When trigonal Al2 Ga1 In3 N6 (P3m1, trigonal) is calculated with HSE06@PBE, the calculated widest gap near the Fermi level is 1.221 eV and the calculated gap between filled and empty levels is 1.221 eV.
When a sheet of Cr2SOBr2 is calculated with PBEsol, the largest spin moment on one atom is 2.803 μB and the energy of mixing from CrSBr and CrOBr as such sheets is 180.8 meV/atom.
We ran PBEsol on a (001) slab of monoclinic Bi2 Ni3 Sn2 (C2/m, monoclinic) (film thickness 15.6 Å) and found that its surface energy is 0.7 J/m².
We ran PET-OMat-S+D3(BJ) (machine-learned potential) on a neutral P vacancy (V_P) (site 1 of 4) in triclinic As1 Ga3 P2 (P1, triclinic) (24-atom host supercell, chemical potentials taken from the elemental phases) and found that its formation energy is 2.9 eV.
When an isolated sheet of triclinic As1 P2 Sb1 (P1, triclinic) (1-layer) is calculated with PBE+D3(BJ) (remark: doubtful), the electron affinity is 3.3 eV.
We ran LDA on a (001) slab of monoclinic Ge2 O6 Ti1 (C2, monoclinic) (film thickness 5.8 Å) and found that its ionization energy is 7.6 eV.
When an I-on-Se substitution (I_Se) (site 3 of 3) in trigonal S1 Se3 Ta2 (P3m1, trigonal) (1-in-12 replacement) is calculated with r2SCAN+D3(BJ), the substitution energy is 0.0 eV.
We ran PET-OMat-S (machine-learned potential) on cubic In2 Ni1 O4 (Fd-3m, cubic) and found that its bulk modulus is 137 GPa.